Formula & Space group & Method & Result \\
\hline
Sc$_{4}$PdGa$_{12}$ & Im$\bar{3}$m & DFT-r2SCAN & interband ε2 (0.5 eV) 110; interband ε2 (0.75 eV) 66; interband ε2 (1 eV) 61; interband ε2 (1.25 eV) 49; interband ε2 (1.5 eV) 35; interband ε2 (2 eV) 25 \\
W$_{3}$Pt$_{2}$N & P4$_{1}$32 & DFT-r2SCAN & interband ε2 (3 eV) 24; interband ε2 (5 eV) 11 \\
Sr$_{2}$CuRhO$_{6}$ & I4/m & DFT-r2SCAN & interband ε2 (3 eV) 4.8; interband ε2 (5 eV) 2.1 \\
PtAlTeO$_{6}$ & P4$_{2}$nm & DFT-r2SCAN & interband ε2 (0.5 eV) 6.2; interband ε2 (0.75 eV) 9.2; interband ε2 (1 eV) 8.9; interband ε2 (1.25 eV) 3.3; interband ε2 (1.5 eV) 3.3; interband ε2 (2 eV) 1.2 \\
Ta$_{4}$SiC$_{2}$ & Cmcm & DFT-r2SCAN & interband ε2 (0.5 eV) 80; interband ε2 (0.75 eV) 66; interband ε2 (1 eV) 48; interband ε2 (1.25 eV) 35; interband ε2 (1.5 eV) 25; interband ε2 (2 eV) 26 \\
La$_{3}$Ru$_{2}$Ag & P4/mmm & DFT-r2SCAN & interband ε2 (3 eV) 16; interband ε2 (5 eV) 7.2 \\
ScTiW$_{2}$C$_{3}$ & Cm & DFT-r2SCAN & interband ε2 (0.5 eV) 40; interband ε2 (0.75 eV) 25; interband ε2 (1 eV) 20; interband ε2 (1.25 eV) 23; interband ε2 (1.5 eV) 22; interband ε2 (2 eV) 19 \\
Au2AgIn & I-4m2 & DFT-r2SCAN & interband ε2 (3 eV) 5.0; interband ε2 (5 eV) 4.0 \\
TaWCr$_{2}$ & Fm$\bar{3}$m & DFT-r2SCAN & interband ε2 (0.5 eV) 47; interband ε2 (0.75 eV) 43; interband ε2 (1 eV) 42; interband ε2 (1.25 eV) 26; interband ε2 (1.5 eV) 23; interband ε2 (2 eV) 27 \\
YGaAl & Pnma & DFT-r2SCAN & interband ε2 (3 eV) 20; interband ε2 (5 eV) 7.5 \\
AgAu$_{4}$Sn & C2/m & DFT-r2SCAN & interband ε2 (3 eV) 6.8; interband ε2 (5 eV) 5.1 \\
TiFe$_{4}$Ga & F$\bar{4}$3m & DFT-r2SCAN & interband ε2 (3 eV) 17; interband ε2 (5 eV) 9.3 \\
VFeCoIr & Pmmm & DFT-r2SCAN & interband ε2 (0.5 eV) 38; interband ε2 (0.75 eV) 30; interband ε2 (1 eV) 31; interband ε2 (1.25 eV) 35; interband ε2 (1.5 eV) 37; interband ε2 (2 eV) 52 \\
BaIrGe & P2$_{1}$3 & DFT-r2SCAN & interband ε2 (3 eV) 9.3; interband ε2 (5 eV) 6.1 \\
Y$_{5}$MgIn$_{6}$ & Immm & DFT-r2SCAN & interband ε2 (0.5 eV) 86; interband ε2 (0.75 eV) 48; interband ε2 (1 eV) 30; interband ε2 (1.25 eV) 24; interband ε2 (1.5 eV) 22; interband ε2 (2 eV) 21 \\
La6SbTe3S2 & C2/m & r2SCAN+rVV10 & interband ε2 (3 eV) 5.0; interband ε2 (5 eV) 7.9 \\
Ca$_{2}$Ag$_{2}$Sn & P4/mbm & DFT-r2SCAN & interband ε2 (3 eV) 7.1; interband ε2 (5 eV) 3.7 \\
TiNbMn & I4mm & DFT-r2SCAN & interband ε2 (3 eV) 26; interband ε2 (5 eV) 13 \\
Mg$_{3}$PdAg$_{2}$ & P4/mmm & DFT-r2SCAN & interband ε2 (3 eV) 5.0; interband ε2 (5 eV) 3.0 \\
RhPdPt2 & P4/mmm & DFT-r2SCAN & interband ε2 (0.5 eV) 120; interband ε2 (0.75 eV) 67; interband ε2 (1 eV) 50; interband ε2 (1.25 eV) 41; interband ε2 (1.5 eV) 33; interband ε2 (2 eV) 24 \\
Y2ScAs2 & P4/mbm & DFT-r2SCAN & interband ε2 (0.5 eV) 19; interband ε2 (0.75 eV) 11; interband ε2 (1 eV) 14; interband ε2 (1.25 eV) 13; interband ε2 (1.5 eV) 9.9; interband ε2 (2 eV) 13 \\
V3Mn3Si2 & R32 & DFT-r2SCAN & interband ε2 (3 eV) 22; interband ε2 (5 eV) 9.9 \\
CaLaCu2Si2 & P-3m1 & DFT-r2SCAN & interband ε2 (3 eV) 8.4; interband ε2 (5 eV) 7.2 \\
Sc4RhAg2In & R-3m & DFT-r2SCAN & interband ε2 (3 eV) 12; interband ε2 (5 eV) 8.3 \\
Sr$_{2}$MgAu$_{3}$As$_{4}$ & P$\bar{4}$m2 & DFT-r2SCAN & interband ε2 (3 eV) 11; interband ε2 (5 eV) 7.9 \\
Ca$_{3}$Cu$_{4}$Ga$_{2}$ & C2/m & DFT-r2SCAN & interband ε2 (3 eV) 4.4; interband ε2 (5 eV) 5.4 \\
Ti2N & P-3m1 & DFT-r2SCAN & interband ε2 (0.5 eV) 24; interband ε2 (0.75 eV) 27; interband ε2 (1 eV) 29; interband ε2 (1.25 eV) 21; interband ε2 (1.5 eV) 22; interband ε2 (2 eV) 20 \\
Nb$_{2}$Ru$_{3}$Zn$_{2}$ & C2/m & DFT-r2SCAN & interband ε2 (0.5 eV) 53; interband ε2 (0.75 eV) 28; interband ε2 (1 eV) 27; interband ε2 (1.25 eV) 26; interband ε2 (1.5 eV) 26; interband ε2 (2 eV) 32 \\
YAu$_{6}$Si$_{2}$ & P4/mmm & DFT-r2SCAN & interband ε2 (0.5 eV) 102; interband ε2 (0.75 eV) 44; interband ε2 (1 eV) 29; interband ε2 (1.25 eV) 26; interband ε2 (1.5 eV) 21; interband ε2 (2 eV) 13 \\
Zr$_{2}$Nb$_{3}$W & R$\bar{3}$m & DFT-r2SCAN & interband ε2 (3 eV) 19; interband ε2 (5 eV) 11 \\
Nb$_{3}$W$_{2}$Mo$_{2}$ & R$\bar{3}$m & DFT-r2SCAN & interband ε2 (0.5 eV) 74; interband ε2 (0.75 eV) 40; interband ε2 (1 eV) 32; interband ε2 (1.25 eV) 30; interband ε2 (1.5 eV) 30; interband ε2 (2 eV) 25 \\
Y$_{4}$SbTe$_{3}$ & Cmmm & r2SCAN+rVV10 & interband ε2 (3 eV) 5.8; interband ε2 (5 eV) 9.5 \\